Calculated properties

r²SCAN predicts that Mg_Ir at the Σ5 (310)[001] STGB of CsCl-type IrAl (0.85 nm² per solute atom) (remark: not checked against measurements) has a solute segregation energy to the energetically preferred site from a substitutional site in bulk IrAl (negative if bound) of -1.05 eV.